Calculated properties

reaction Ir(MeCp)(cod)* → Ir(cyclo[CCH2CH2CHCHCH2CH2CH])(MeCp)* + H* on Ir(111) precovered with 5.0 O per nm², 1.61 nm² cell, cod: 1,5-cyclooctadiene by harmonic transition-state theory on r2SCAN+rVV10//rev-vdW-DF2 (remark: the same calculation in rev-vdW-DF2 missed its lab check on clean surfaces' barriers) -> log10 k_fwd (s⁻¹) at 200 °C 6.3, log10 k_fwd (s⁻¹) at 300 °C 7.5, log10 k_fwd (s⁻¹) at 400 °C 8.4
reaction Ru(acac)2(CO)2* → Ru(acac)2(CO)* + CO* on Al-terminated RuAl(100), acac: acetylacetonate by harmonic transition-state theory on optB88-vdW//rev-vdW-DF2 (remark: the same calculation in rev-vdW-DF2 missed its lab check on barriers; the barrier may be far too high, as the path may not begin at the reactant's lowest pose) -> log10 k_fwd (s⁻¹) at 200 °C -12.7, log10 k_fwd (s⁻¹) at 300 °C -8.3, log10 k_fwd (s⁻¹) at 400 °C -5.2
the reaction H2O* + O* → 2 OH* on Rh(111) precovered with 11.9 O per nm², 1.01 nm² cell by harmonic transition-state theory on RPBE//rev-vdW-DF2 (remark: the layer rearranges into a higher form than its reference, and a lower one may exist) -> log10 of the forward rate constant in site⁻¹ s⁻¹ at 200 °C and unit coverages 3.9, log10 of the forward rate constant in site⁻¹ s⁻¹ at 300 °C and unit coverages 5.3, log10 of the forward rate constant in site⁻¹ s⁻¹ at 400 °C and unit coverages 6.3, base-10 logarithm of the per-site reverse rate constant in s⁻¹ at 300 °C and unit coverages 12.7
reaction Al(acac)Cl* → AlCl* + acac* on Al/Cu-terminated θ-CuAl2(101), acac: acetylacetonate by harmonic transition-state theory on r2SCAN+rVV10//rev-vdW-DF2 (remark: the same calculation in rev-vdW-DF2 missed its lab check on barriers; DFT didn't follow the whole path) -> log10 k_fwd (s⁻¹) at 200 °C 1.1, log10 k_fwd (s⁻¹) at 300 °C 3.6, log10 k_fwd (s⁻¹) at 400 °C 5.3, base-10 logarithm of the per-site reverse rate constant in s⁻¹ at 300 °C and unit coverages 8.2
the reaction Ti(CH3)Cl* → TiCl* + CH3* on Al-terminated Al3Ti(110) precovered with 5.7 Al(CH3) per nm², 1.4 nm² cell by harmonic transition-state theory on optB88-vdW//rev-vdW-DF2 (remark: the same calculation in rev-vdW-DF2 missed its lab check on clean surfaces' barriers; the layer has a lower arrangement that the search missed; the saddle has no imaginary mode on a rigid slab; the search may have missed a lower arrangement of the layer) -> log10 k_fwd (s⁻¹) at 200 °C 5.6, log10 k_fwd (s⁻¹) at 300 °C 6.9, log10 k_fwd (s⁻¹) at 400 °C 7.8
reaction Sc(MeCp)2* + H* → Sc(MeCp)* + MeCpH* on Sc/Si-terminated ScSi(010) (axes c < a < b), MeCpH: 1-methylcyclopentadiene by harmonic transition-state theory on optB88-vdW//rev-vdW-DF2 (remark: the same calculation in rev-vdW-DF2 missed its lab check on barriers; the saddle is only one stage's, and another may be higher; DFT didn't follow the whole path) -> log10 of the forward rate constant in site⁻¹ s⁻¹ at 200 °C and unit coverages -11.2, log10 of the forward rate constant in site⁻¹ s⁻¹ at 300 °C and unit coverages -6.9, log10 of the forward rate constant in site⁻¹ s⁻¹ at 400 °C and unit coverages -3.8, base-10 logarithm of the per-site reverse rate constant in s⁻¹ at 300 °C and unit coverages 10.2
the reaction W(C2H5)Cl4* + H* → WCl4* + C2H6* on W(110) by harmonic transition-state theory on RPBE//rev-vdW-DF2 (remark: only an estimate, as no saddle converged) -> log10 of the forward rate constant in site⁻¹ s⁻¹ at 200 °C and unit coverages -2.2, log10 of the forward rate constant in site⁻¹ s⁻¹ at 300 °C and unit coverages 0.5, log10 of the forward rate constant in site⁻¹ s⁻¹ at 400 °C and unit coverages 2.5, base-10 logarithm of the per-site reverse rate constant in s⁻¹ at 300 °C and unit coverages -1.1
dissociation of adsorbed CH3CCH into adsorbed CH3CC and H on the Hf/N-terminated HfN(100) surface by harmonic transition-state theory on optB88-vdW//rev-vdW-DF2 (remark: the same calculation in rev-vdW-DF2 missed its lab check on barriers) -> log10 k_fwd (s⁻¹) at 200 °C 4.7, log10 k_fwd (s⁻¹) at 300 °C 6.3, log10 k_fwd (s⁻¹) at 400 °C 7.4, base-10 logarithm of the per-site reverse rate constant in s⁻¹ at 300 °C and unit coverages 4.7, log10 of the reaction probability per gas-surface collision at 300 °C 0.0